{"formula": "S", "sg": "Cmmm", "case": "(001) surface, 12.9 Å film", "lab value": "S (Fddd): work function 5.4 eV", "xc": "PBE+D3(BJ)", "WF [eV]": 5.8}
{"formula": "MgS", "case": "(001)-oriented film, ~10 Å thick, outermost Mg replaced by Sn", "xc": "r2SCAN", "calculated band gap [eV]": 0.9}
{"formula": "V", "sg": "Im-3m", "case": "(110) surface, 12.6 Å film", "lab value": "V (Im-3m): work function 4.12 eV (thermionic)", "xc": "r2SCAN", "WF [eV]": 4.9}
{"formula": "rhombohedral Ti2Pt2GeSi", "sg": "R3m", "case": "Zr_Ti center (10-fold site), -0.8% equibiaxial strain in (0001) ∥ cubic {111}, replacing 1 in every 8", "xc": "r2SCAN", "calculated max. energy gap near EF [eV]": 1.033, "calculated HOMO-LUMO gap [eV]": 1.033}
{"formula": "tetragonal Ni2B(101) surface", "sg": "I4/mcm", "case": "thickness t = 4.8 Å", "xc": "PBE+rVV10L", "remark": "doubtful", "DOS within ~0.2 eV of EF [states/eV per atom]": 0.520}
{"formula": "CdSnSi2O6", "sg": "C2/c", "case": "neutral Si-on-Cd antisite, 40-atom cell, from the pure elements", "xc": "PBEsol", "defect formation enthalpy ΔHf [eV]": 0.6}
{"formula": "PbBr2", "sg": "P63mc", "case": "sheet, 3 layers", "xc": "HSE06@PBE", "remark": "doubtful", "VBM depth below vacuum [eV]": 7.5}
{"formula": "orthorhombic RhIr3O8", "sg": "Cmmm", "case": "P_O center (site 2 of 3), on 1 of 16 sublattice sites", "xc": "PBE", "DOS within ~0.4 eV of EF [states/eV per atom]": 0.469}
{"formula": "monoclinic Ti2SiGe", "sg": "C2/m", "xc": "PBEsol", "atomic volume [Å³/atom]": 15}
{"formula": "trigonal InGa3Se4", "sg": "P3m1", "case": "neutral V_In center, supercell of 32 atoms", "xc": "PBE+D3(BJ)", "remark": "doubtful: the moment doesn't fit the electron count, so bands are partly filled on this k-mesh", "net magnetic moment of the simulation cell (spin only) [Bohr magnetons]": 0.784, "largest atomic spin magnetic moment [Bohr magnetons]": 0.118}
{"formula": "MnOF", "sg": "Pnma", "xc": "r²SCAN+rVV10", "DOS within ~0.4 eV of EF [states/eV per atom]": 0.151, "spin polarisation near the Fermi level [%]": 100, "largest atomic spin magnetic moment [Bohr magnetons]": 3.795}
{"formula": "monoclinic InAl2Ga3N6", "sg": "Pm", "xc": "PBE", "density [g/cm^3]": 5.317, "average distance from each atom to its closest neighbor [angstrom]": 1.941, "unit-cell parameter a [angstrom]": 5.618, "b [angstrom]": 3.236, "lattice parameter c [angstrom]": 7.937, "β (conventional cell) [°]": 90.05}
{"formula": "rock-salt LaSe(110) surface", "case": "thickness t = 8.5 Å", "xc": "rev-vdW-DF2", "WF [eV]": 2.8}
{"formula": "HfTiO4", "sg": "I-4m2", "case": "(100) surface, 7.8 Å film", "xc": "PBEsol+U", "electron affinity [eV]": 3.5}
{"formula": "orthorhombic Ta2NbC3(001) surface", "sg": "Immm", "case": "thickness t = 19.0 Å", "xc": "PBE", "specific surface energy [J m-2]": 3.3}
{"formula": "monoclinic InGaSe2", "sg": "C2/m", "case": "two-dimensional structure, 3-layer", "xc": "PET-OMat-S+D3(BJ) (machine-learned potential)", "energy of cleavage [J m-2]": 0.4}
{"formula": "Hf3ZrO8", "sg": "P1", "case": "neutral Hf vacancy (site 1 of 3), 24-atom cell, from the pure elements", "xc": "MS2", "remark": "doubtful: it includes the strain energy of another functional's geometry", "defect formation enthalpy ΔHf [eV]": 15.5}
{"formula": "AlGaAs2", "sg": "P-4m2", "case": "(100) surface, 14.3 Å film", "xc": "LDA", "electron affinity [eV]": 4.4}
{"formula": "rhombohedral Sb3As", "sg": "R3m", "xc": "PW91", "formation energy per atom [eV atom⁻¹]": 0.0}
{"formula": "NbMoSe4", "sg": "Pmma", "case": "sheet, 1 layer", "xc": "PBE+D3(BJ)", "average distance from each atom to its closest neighbor [angstrom]": 2.554, "out-of-plane distance between the outermost atoms [angstrom]": 3.384, "unit-cell parameter a [angstrom]": 3.364, "b [angstrom]": 5.830}
{"formula": "Zr2TiSe6", "case": "neutral V_Ti center in a sheet, supercell of 36 atoms", "xc": "HSE06", "remark": "doubtful", "net magnetic moment of the simulation cell (spin only) [Bohr magnetons]": 0.000}
{"formula": "orthorhombic TiVMn2B2", "sg": "Fmm2", "xc": "PBEsol", "density [g/cm^3]": 6.571, "average distance from each atom to its closest neighbor [angstrom]": 2.191, "average distance from V to its 15 nearest neighbors [angstrom]": 2.556, "average distance from Ti to its 15 nearest neighbors [angstrom]": 2.560}
{"formula": "monoclinic TiNbSi4(010) surface", "sg": "P21/m", "case": "thickness t = 3.6 Å", "xc": "PBEsol", "calculated band gap [eV]": 0.0}
{"formula": "rhombohedral Na3Ag2Cl5", "sg": "R-3m", "xc": "PBE", "electron effective mass [m₀]": 0.39}
{"formula": "delafossite CuScO2", "sg": "R-3m", "case": "neutral V_Cu center, supercell of 28 atoms", "xc": "PBE+U", "remark": "doubtful", "net magnetic moment of the simulation cell (spin only) [Bohr magnetons]": 1, "largest atomic spin magnetic moment [Bohr magnetons]": 0.146}
{"formula": "orthorhombic HfZrN2", "sg": "Pmma", "xc": "LAK", "DOS within ~0.4 eV of EF [states/eV per atom]": 0.240}
{"formula": "Sc4InN5", "sg": "Immm", "case": "(010) surface, 6.8 Å film", "xc": "PBEsol", "VBM depth below vacuum [eV]": 3.9}
{"formula": "BaTe", "case": "(110)-oriented film, ≈10-Å-thick layer", "xc": "WC", "calculated band gap [eV]": 2.0}
{"formula": "Al5AsSb4", "sg": "R3m", "case": "(11-20) surface, 8.6 Å film", "xc": "PBEsol", "VBM depth below vacuum [eV]": 5.0}
{"formula": "rhombohedral LaBiAl2O6", "sg": "R3", "xc": "MACE-MPA-0 (machine-learned potential)", "formation energy per atom [eV atom⁻¹]": -2.8}
{"formula": "cubic RhPt3", "sg": "Pm-3m", "xc": "PET-OMat-S (machine-learned potential)", "enthalpy of mixing ΔH_mix with respect to pure Fm-3m platinum and Fm-3m rhodium [meV/atom]": -14.68}
{"formula": "orthorhombic Cd8SSeTe6", "sg": "Pmm2", "xc": "r2SCAN", "electron effective mass [m₀]": 0.09}